When Nb$_3$Au$_2$ intermetallic (space group I4/mmm) is calculated with PBE, the magnetic moment is 0.0 μB per atom.
We ran DD-r2SCANH with spin-orbit coupling on thallium(I) hexafluorophosphate (space group R$\bar{3}$m) and found that its computed band gap is 9.4 eV.
When Ba2CrO4 (space group Pnma) is calculated with r2SCAN+U, the formation energy is -2.8 eV per atom.
We ran PBE on the tantalum vanadium oxide Ta$_3$VO$_6$ (space group P$\bar{1}$) and found that its formation energy is -2.4 eV per atom.